Computed values

A Zn atom (bonded to 4 O at 1.91 to 2.08 Å) in a-InZnO (In:Zn = 1:5) (defect-free, quenched sample 3) was studied in HSE06 on r2SCAN geometries (remark: such values missed their lab check; a learned potential made the glass; the sign means little, as η is near 1), where its ⁶⁷Zn quadrupolar coupling constant C_Q equals 15.0 MHz. A Zn atom (bonded to 4 O at 1.98 to 2.04 Å) (the lower in coupling of 2 such) in a-GaZnO (Ga:Zn = 1:5) (defect-free, quenched sample 6) was studied in HSE06 on r2SCAN geometries (remark: such values missed their lab check; a learned potential made the glass), where its ⁶⁷Zn quadrupolar coupling constant C_Q equals 22.2 MHz.